Relaxed structures from a DFT study of F on C's site at the C core of the 90° Shockley partial in SiC (F-43m)

They can include metastable forms and reference structures, such as a clean host or a free molecule. Learned potentials proposed many of the starting structures, and made any amorphous part.

The defect in the perfect supercell (C287FSi288, charge -1), relaxed in r2SCAN:
576
Lattice="16.0065 -15.0911 0 16.0065 15.0911 0 0 0 12.3218" pbc="T T T"
C 16.006 -13.211 0
Si 17.787 -12.576 0
C 12.449 -10.701 -0.001
C 17.788 -10.69 0
Si 14.228 -10.068 0
Si 19.568 -10.059 -0.001
C 8.895 -8.176 0
C 14.229 -8.181 0
Si 16.007 -7.55 -0.001
Si 10.673 -7.549 -0.001
Si 21.352 -7.537 0
C 10.673 -5.662 0
C 16.007 -5.663 -0.001
Si 7.117 -5.03 0
Si 12.45 -5.034 0
Si 17.784 -5.032 0
Si 23.137 -5.018 0.001
C 28.508 -3.18 0.036
C 7.117 -3.143 0
C 12.449 -3.147 -0.001
C 17.775 -3.146 0
C 23.054 -3.128 0.03
Si 3.564 -2.514 0
Si 8.895 -2.515 0
Si 14.225 -2.518 -0.001
Si 19.543 -2.512 0.002
C 3.56 -0.627 0
C 8.893 -0.629 0
C 14.226 -0.632 0
C 19.555 -0.627 0.001
C 24.861 -0.572 0.03
C 30.232 -0.643 0.002
Si 0.002 -0.004 -0.001
Si 5.339 0.003 0.001
Si 10.671 -0.002 -0.001
Si 16.002 -0.003 -0.001
Si 21.326 0.013 0.008
Si 26.67 -0.022 0.002
C 5.338 1.89 0
C 10.672 1.885 0
C 16.006 1.884 0
C 21.336 1.893 0.002
Si 12.452 2.51 0.001
Si 17.783 2.516 0.001
Si 23.109 2.529 0.003
Si 28.453 2.503 0
C 7.119 4.407 -0.001
C 12.455 4.395 0.001
C 17.786 4.401 0
C 23.118 4.409 0.002
Si 8.898 5.033 0
Si 14.234 5.023 0.001
Si 19.563 5.032 0
Si 24.9 5.032 0.001
C 8.906 6.925 0.001
C 14.236 6.91 0.002
C 19.567 6.918 0.001
Si 10.693 7.517 0.01
Si 16.015 7.541 0.001
Si 21.345 7.549 0.001
C 10.724 9.393 0.038
C 16.018 9.427 0.002
C 21.346 9.434 0
Si 12.494 10.03 0.028
Si 17.795 10.06 0.002
C 17.793 11.946 0.002
Si 14.26 12.566 0.01
Si 24.712 -2.382 0.191
Si 15.118 -12.58 1.54
C 15.118 -10.694 1.54
C 20.456 -10.687 1.54
Si 11.562 -10.066 1.539
Si 16.898 -10.064 1.54
C 11.562 -8.179 1.54
C 16.899 -8.177 1.539
C 22.238 -8.17 1.539
Si 8.005 -7.546 1.54
Si 13.341 -7.55 1.54
Si 18.678 -7.546 1.54
C 8.006 -5.659 1.54
C 13.34 -5.664 1.54
C 18.677 -5.66 1.538
C 24.017 -5.653 1.539
Si 9.784 -5.032 1.541
Si 15.117 -5.034 1.54
Si 20.452 -5.03 1.538
Si 25.796 -5.044 1.535
C 4.451 -3.143 1.541
C 9.783 -3.146 1.54
C 15.113 -3.148 1.54
C 20.425 -3.142 1.548
C 25.782 -3.14 1.497
Si 6.229 -2.514 1.541
Si 11.56 -2.518 1.539
Si 16.887 -2.518 1.54
Si 27.582 -2.518 1.532
C 0.891 -0.632 1.54
C 6.227 -0.627 1.54
C 11.559 -0.631 1.54
C 16.891 -0.631 1.54
C 27.564 -0.638 1.54
Si 2.671 0.001 1.541
Si 8.005 0 1.539
Si 13.337 -0.004 1.54
Si 18.666 0.003 1.542
Si 29.347 -0.005 1.541
C 2.669 1.887 1.54
C 8.005 1.888 1.54
C 13.34 1.882 1.54
C 18.671 1.888 1.541
C 29.345 1.878 1.54
Si 4.448 2.516 1.539
Si 9.783 2.514 1.54
Si 15.118 2.511 1.54
Si 20.445 2.521 1.542
Si 25.788 2.515 1.542
C 9.786 4.402 1.54
C 15.121 4.397 1.541
C 20.452 4.405 1.541
C 25.79 4.398 1.539
Si 6.229 5.033 1.541
Si 11.568 5.018 1.545
Si 16.898 5.028 1.54
Si 22.23 5.038 1.543
C 16.902 6.914 1.541
C 22.233 6.921 1.541
Si 8.008 7.546 1.539
Si 13.354 7.529 1.549
Si 18.68 7.546 1.541
C 18.681 9.432 1.541
Si 15.139 10.053 1.549
Si 20.458 10.062 1.54
Si 16.909 12.574 1.545
Si 22.179 -2.501 1.575
C 22.212 -0.616 1.551
Si 23.978 0.043 1.572
C 23.998 1.911 1.551
C 11.575 6.901 1.551
C 13.367 9.412 1.559
C 15.136 11.939 1.55
C 16.007 -13.208 3.081
Si 17.786 -12.577 3.08
C 12.451 -10.694 3.081
C 17.788 -10.691 3.08
Si 14.23 -10.064 3.081
Si 19.567 -10.06 3.081
C 8.895 -8.175 3.081
C 14.231 -8.179 3.08
C 19.567 -8.174 3.08
Si 10.674 -7.548 3.081
Si 16.009 -7.548 3.08
Si 21.344 -7.546 3.079
C 10.673 -5.662 3.08
C 16.007 -5.663 3.08
C 21.345 -5.656 3.079
Si 7.119 -5.029 3.081
Si 12.45 -5.034 3.08
Si 17.783 -5.033 3.079
Si 23.121 -5.029 3.083
C 7.117 -3.143 3.08
C 12.447 -3.147 3.08
C 17.774 -3.146 3.083
C 23.111 -3.14 3.083
C 28.453 -3.15 3.079
Si 3.565 -2.514 3.083
Si 8.895 -2.516 3.08
Si 14.223 -2.519 3.08
Si 19.543 -2.511 3.088
Si 24.883 -2.507 3.087
C 3.559 -0.628 3.081
C 8.893 -0.629 3.08
C 14.226 -0.633 3.08
C 19.551 -0.626 3.083
C 24.892 -0.623 3.083
C 30.235 -0.634 3.081
Si 0.003 -0.002 3.081
Si 5.338 0.001 3.08
Si 10.671 -0.001 3.081
Si 16.001 -0.002 3.08
Si 21.322 0.011 3.087
Si 26.678 0.001 3.084
C 5.337 1.888 3.08
C 10.672 1.885 3.08
C 16.005 1.883 3.08
C 21.335 1.895 3.084
C 26.677 1.883 3.08
Si 7.116 2.517 3.081
Si 12.452 2.509 3.081
Si 17.781 2.515 3.08
Si 23.11 2.534 3.09
Si 28.457 2.511 3.08
C 7.117 4.404 3.08
C 12.455 4.394 3.084
C 17.787 4.401 3.08
C 23.117 4.412 3.084
Si 8.896 5.029 3.079
Si 14.234 5.021 3.083
Si 19.564 5.035 3.081
Si 24.899 5.03 3.08
C 8.898 6.92 3.08
C 14.24 6.906 3.086
C 19.567 6.919 3.08
Si 10.678 7.542 3.081
Si 16.017 7.54 3.083
Si 21.344 7.549 3.08
C 10.677 9.436 3.079
C 16.021 9.426 3.086
C 21.347 9.434 3.08
Si 12.461 10.053 3.082
Si 17.796 10.059 3.083
C 17.794 11.945 3.084
Si 14.234 12.572 3.081
Si 15.119 -12.579 4.621
C 15.119 -10.693 4.621
C 20.455 -10.689 4.62
Si 11.562 -10.063 4.622
Si 16.898 -10.062 4.621
C 11.563 -8.178 4.621
C 16.898 -8.176 4.62
C 22.235 -8.172 4.62
Si 8.006 -7.544 4.622
Si 13.341 -7.549 4.62
Si 18.676 -7.547 4.62
C 8.007 -5.659 4.621
C 13.339 -5.663 4.621
C 18.676 -5.66 4.62
C 24.013 -5.656 4.62
Si 9.784 -5.032 4.62
Si 15.117 -5.034 4.62
Si 20.452 -5.028 4.621
Si 25.791 -5.035 4.619
C 4.453 -3.143 4.621
C 9.783 -3.145 4.621
C 15.111 -3.148 4.62
C 20.444 -3.141 4.62
C 25.788 -3.143 4.621
Si 6.23 -2.514 4.62
Si 11.56 -2.518 4.621
Si 16.884 -2.516 4.62
Si 22.217 -2.51 4.619
Si 27.573 -2.515 4.622
C 0.891 -0.631 4.621
C 6.227 -0.627 4.621
C 11.56 -0.631 4.62
C 16.888 -0.63 4.62
C 22.222 -0.623 4.621
C 27.566 -0.633 4.621
Si 2.67 0 4.621
Si 8.005 0.001 4.621
Si 13.338 -0.005 4.62
Si 18.661 0.003 4.62
Si 24 0.011 4.622
Si 29.348 -0.003 4.621
C 2.669 1.886 4.621
C 8.005 1.888 4.62
C 13.34 1.88 4.621
C 18.669 1.889 4.621
C 24.005 1.893 4.621
C 29.345 1.882 4.621
Si 4.449 2.516 4.621
Si 9.783 2.514 4.62
Si 15.118 2.509 4.621
Si 20.444 2.525 4.622
Si 25.786 2.515 4.62
C 9.785 4.403 4.62
C 15.123 4.394 4.621
C 20.451 4.408 4.621
C 25.789 4.399 4.622
Si 6.227 5.03 4.619
Si 11.565 5.027 4.621
Si 16.9 5.027 4.621
Si 22.228 5.04 4.621
C 11.567 6.917 4.621
C 16.904 6.912 4.621
C 22.232 6.923 4.622
Si 8.007 7.546 4.622
Si 13.348 7.539 4.621
Si 18.681 7.545 4.621
C 13.347 9.427 4.621
C 18.685 9.431 4.621
Si 15.127 10.056 4.621
Si 20.461 10.063 4.622
C 15.12 11.942 4.621
Si 16.902 12.575 4.621
C 16.008 -13.208 6.161
Si 17.787 -12.576 6.161
C 12.451 -10.694 6.162
C 17.787 -10.691 6.161
Si 14.23 -10.064 6.161
Si 19.565 -10.061 6.16
C 8.895 -8.175 6.162
C 14.23 -8.178 6.161
C 19.567 -8.174 6.161
Si 10.674 -7.548 6.161
Si 16.008 -7.549 6.161
Si 21.345 -7.544 6.162
C 10.673 -5.662 6.161
C 16.008 -5.663 6.161
C 21.345 -5.656 6.161
Si 7.118 -5.03 6.161
Si 12.45 -5.034 6.161
Si 17.784 -5.031 6.161
Si 23.119 -5.031 6.157
C 28.454 -3.15 6.163
C 7.117 -3.143 6.161
C 12.448 -3.147 6.161
C 17.773 -3.145 6.158
C 23.112 -3.139 6.158
Si 3.564 -2.514 6.159
Si 8.895 -2.515 6.162
Si 14.224 -2.519 6.161
Si 19.542 -2.513 6.152
Si 24.886 -2.502 6.154
C 3.56 -0.628 6.161
C 8.893 -0.629 6.161
C 14.225 -0.633 6.161
C 19.552 -0.626 6.157
C 24.892 -0.622 6.159
C 30.235 -0.634 6.162
Si 0.003 -0.002 6.162
Si 5.339 0.002 6.162
Si 10.671 -0.002 6.16
Si 16.001 -0.003 6.161
Si 21.324 0.014 6.154
Si 26.677 -0.001 6.159
C 5.337 1.888 6.161
C 10.672 1.886 6.161
C 16.006 1.883 6.161
C 21.334 1.896 6.158
C 26.676 1.883 6.163
Si 7.116 2.516 6.16
Si 12.452 2.509 6.16
Si 17.782 2.516 6.162
Si 23.109 2.532 6.153
Si 28.457 2.512 6.162
C 7.117 4.404 6.161
C 12.455 4.395 6.158
C 17.786 4.401 6.162
C 23.117 4.412 6.159
Si 8.896 5.031 6.162
Si 14.235 5.022 6.159
Si 19.563 5.033 6.161
Si 24.9 5.032 6.162
C 8.898 6.92 6.161
C 14.239 6.907 6.156
C 19.568 6.918 6.162
Si 10.678 7.542 6.161
Si 16.017 7.54 6.159
Si 21.345 7.551 6.162
C 10.676 9.438 6.163
C 16.021 9.426 6.156
C 21.347 9.435 6.162
Si 12.461 10.054 6.16
Si 17.797 10.06 6.159
C 17.795 11.946 6.158
Si 14.235 12.571 6.162
Si 15.118 -12.58 7.701
C 15.119 -10.694 7.702
C 20.457 -10.687 7.701
Si 11.562 -10.066 7.702
Si 16.898 -10.063 7.701
C 11.562 -8.179 7.702
C 16.9 -8.177 7.701
C 22.238 -8.17 7.701
Si 8.005 -7.545 7.701
Si 13.341 -7.55 7.702
Si 18.678 -7.546 7.702
C 8.006 -5.659 7.702
C 13.34 -5.664 7.701
C 18.677 -5.66 7.702
C 24.017 -5.652 7.702
Si 9.784 -5.032 7.702
Si 15.117 -5.034 7.701
Si 20.452 -5.03 7.699
Si 25.796 -5.043 7.71
C 4.451 -3.142 7.701
C 9.783 -3.145 7.701
C 15.113 -3.148 7.701
C 20.425 -3.142 7.691
C 25.782 -3.138 7.746
Si 6.229 -2.513 7.702
Si 11.56 -2.518 7.701
Si 16.887 -2.518 7.699
Si 22.179 -2.501 7.669
Si 27.582 -2.517 7.707
C 0.892 -0.631 7.702
C 6.227 -0.627 7.701
C 11.559 -0.631 7.701
C 16.891 -0.631 7.7
C 22.212 -0.616 7.69
C 27.564 -0.637 7.703
Si 2.671 0.001 7.702
Si 8.005 0 7.701
Si 13.337 -0.004 7.701
Si 18.666 0.003 7.7
Si 23.978 0.044 7.667
Si 29.348 -0.005 7.702
C 2.669 1.887 7.702
C 8.005 1.889 7.701
C 13.34 1.882 7.7
C 18.671 1.888 7.701
C 23.998 1.911 7.693
C 29.345 1.879 7.702
Si 4.448 2.516 7.701
Si 9.784 2.515 7.702
Si 15.118 2.511 7.701
Si 20.445 2.521 7.699
Si 25.788 2.515 7.703
C 9.786 4.403 7.701
C 15.121 4.397 7.701
C 20.452 4.405 7.702
C 25.79 4.398 7.703
Si 6.229 5.034 7.702
Si 11.568 5.019 7.696
Si 16.898 5.028 7.701
Si 22.23 5.038 7.702
C 11.576 6.903 7.692
C 16.902 6.914 7.701
C 22.233 6.921 7.702
Si 8.009 7.546 7.7
Si 13.355 7.53 7.694
Si 18.68 7.547 7.702
C 13.367 9.413 7.683
C 18.681 9.432 7.701
Si 15.139 10.053 7.693
Si 20.458 10.062 7.701
C 15.138 11.94 7.692
Si 16.91 12.574 7.697
Si 24.711 -2.384 9.052
C 16.006 -13.21 9.242
Si 17.786 -12.577 9.242
C 12.449 -10.701 9.243
C 17.789 -10.691 9.242
Si 14.228 -10.068 9.242
Si 19.569 -10.057 9.242
C 8.894 -8.176 9.242
C 14.23 -8.181 9.242
C 19.572 -8.171 9.242
Si 10.674 -7.548 9.242
Si 16.008 -7.55 9.242
Si 21.351 -7.539 9.241
C 10.673 -5.662 9.242
C 16.007 -5.663 9.241
C 21.358 -5.649 9.245
Si 7.118 -5.029 9.242
Si 12.45 -5.034 9.241
Si 17.783 -5.033 9.241
Si 23.139 -5.015 9.24
C 28.511 -3.179 9.204
C 7.117 -3.143 9.242
C 12.448 -3.147 9.241
C 17.776 -3.146 9.24
C 23.054 -3.127 9.212
Si 3.565 -2.513 9.242
Si 8.894 -2.516 9.241
Si 14.225 -2.519 9.241
Si 19.545 -2.511 9.239
C 3.56 -0.627 9.242
C 8.893 -0.629 9.241
C 14.226 -0.632 9.241
C 19.554 -0.627 9.24
C 24.861 -0.572 9.212
C 30.233 -0.643 9.241
Si 0.002 -0.004 9.243
Si 5.338 0.002 9.241
Si 10.671 -0.001 9.242
Si 16.003 -0.002 9.241
Si 21.324 0.01 9.234
Si 26.671 -0.02 9.241
C 5.338 1.89 9.241
C 10.672 1.885 9.241
C 16.006 1.884 9.241
C 21.336 1.893 9.241
C 26.674 1.868 9.246
Si 7.117 2.519 9.242
Si 12.452 2.51 9.241
Si 17.782 2.515 9.241
Si 23.111 2.532 9.24
Si 28.453 2.502 9.242
C 7.12 4.408 9.241
C 12.454 4.396 9.24
C 17.787 4.401 9.242
C 23.118 4.41 9.241
Si 8.897 5.032 9.241
Si 14.233 5.023 9.241
Si 19.564 5.034 9.242
Si 24.899 5.03 9.242
C 8.905 6.926 9.24
C 14.238 6.91 9.24
C 19.567 6.918 9.242
Si 10.692 7.521 9.232
Si 16.016 7.542 9.241
Si 21.344 7.548 9.242
C 10.722 9.396 9.205
C 16.017 9.428 9.24
C 21.346 9.434 9.242
Si 12.495 10.031 9.214
Si 17.795 10.06 9.241
C 17.794 11.946 9.241
Si 14.262 12.566 9.231
Si 15.111 -12.592 10.782
C 15.114 -10.703 10.782
C 20.463 -10.68 10.781
Si 11.561 -10.066 10.783
Si 16.896 -10.066 10.782
C 11.562 -8.18 10.782
C 16.898 -8.179 10.781
C 22.257 -8.147 10.782
Si 13.34 -7.551 10.781
Si 8.006 -7.544 10.783
Si 18.677 -7.548 10.781
C 8.006 -5.659 10.782
C 13.339 -5.664 10.781
C 18.678 -5.66 10.781
C 24.093 -5.576 10.781
Si 25.979 -5.061 10.784
Si 9.784 -5.032 10.781
Si 15.116 -5.035 10.781
Si 20.455 -5.028 10.782
C 4.451 -3.142 10.782
C 9.783 -3.145 10.782
C 15.114 -3.148 10.781
C 20.432 -3.141 10.781
Si 27.66 -2.682 10.781
F 25.085 -2.647 10.78
Si 6.228 -2.514 10.781
Si 11.56 -2.518 10.782
Si 16.888 -2.517 10.781
Si 22.185 -2.498 10.78
C 27.517 -0.734 10.782
C 0.892 -0.631 10.782
C 6.227 -0.627 10.782
C 11.56 -0.631 10.781
C 16.891 -0.631 10.781
C 22.216 -0.618 10.782
Si 2.672 0.002 10.781
Si 8.005 0.001 10.782
Si 13.338 -0.004 10.781
Si 18.665 0.001 10.781
Si 23.977 0.037 10.784
Si 29.326 -0.046 10.782
C 2.672 1.889 10.782
C 8.005 1.888 10.781
C 13.339 1.882 10.781
C 18.672 1.887 10.782
C 23.999 1.903 10.782
C 29.33 1.854 10.782
Si 4.452 2.521 10.782
Si 9.784 2.514 10.781
Si 15.117 2.511 10.782
Si 20.448 2.522 10.783
Si 25.786 2.511 10.781
C 9.786 4.403 10.781
C 15.121 4.397 10.782
C 20.452 4.405 10.782
C 25.788 4.397 10.782
Si 6.237 5.043 10.781
Si 11.568 5.021 10.782
Si 16.899 5.029 10.782
Si 22.229 5.036 10.782
C 11.573 6.907 10.781
C 16.901 6.915 10.782
C 22.233 6.92 10.783
Si 13.353 7.534 10.781
Si 18.679 7.546 10.782
Si 8.04 7.582 10.782
C 13.355 9.422 10.782
C 18.681 9.432 10.782
Si 15.134 10.054 10.782
Si 20.459 10.063 10.783
C 15.133 11.94 10.782
Si 16.91 12.574 10.782
C 19.572 -8.171 12.32
C 21.357 -5.649 12.317
C 26.673 1.868 12.318
Si 7.116 2.518 12.321
